Simulation summary

DFT (r2SCAN) run on MnCo5Ga6 (P4/mmm, No. 123) finished: bulk modulus = 157 GPa
DFT (r2SCAN) run on MnFeGa (P6_3/mmc, No. 194) finished: bulk modulus = 148 GPa
DFT (r2SCAN) run on Cu2B2Se3S (C2, No. 5) finished: bulk modulus = 103 GPa
DFT (r2SCAN) run on ScAl3N4 (Pmn21) finished: bulk modulus = 191 GPa
DFT (r2SCAN) run on DyMn6Sn6 (P6/mmm, No. 191) finished: bulk modulus = 65 GPa
DFT (r2SCAN) run on Ca3AlN3 (P2_1/c, No. 14) finished: bulk modulus = 103 GPa
DFT (r2SCAN) run on NdAgZn2 (Pnma) finished: bulk modulus = 74 GPa
DFT (r2SCAN) run on Fe3Co4Ga (P4/mmm, No. 123) finished: bulk modulus = 205 GPa
DFT (r2SCAN) run on SrCaYRuO6 (P2_1, No. 4) finished: bulk modulus = 150 GPa
DFT (r2SCAN) run on wurtz-stannite Ag2MnSnS4 finished: bulk modulus = 56 GPa
r2SCAN+U run on CuHgMn2O6 (P1, No. 1) finished: bulk modulus = 157 GPa
DFT (r2SCAN) run on Sc2SnP (R-3m, No. 166) finished: bulk modulus = 81 GPa
r2SCAN+U run on GaMoO3 (C2/c) finished: bulk modulus = 151 GPa
r2SCAN+rVV10 run on Cs2WO4 (Pnma, No. 62) finished: bulk modulus = 26 GPa
r2SCAN+rVV10 run on HgCdTeS (I2_12_12_1, No. 24) finished: bulk modulus = 51 GPa
r2SCAN+rVV10 run on RbZnI3 (Cmc2_1, No. 36) finished: bulk modulus = 11 GPa